iron(III) phosphate in C2221
functional: r2SCAN+U
minimum P–O interatomic distance: 1.53 Å
minimum Fe–O interatomic distance: 1.87 Å

Ga2PdSc2 in P4/mbm
functional: r²SCAN
unscreened intraband plasma energy: 3.46 eV
minimum Drude plasma frequency over polarization directions: 2.67 eV
first (lowest) plasmon energy: 14.08 eV
total solar absorptance of an opaque surface: 45 %
visible light transmittance of a 10 nm film: 24 %
width of the energy range where the principal components of Re ε differ in sign: 0.00 eV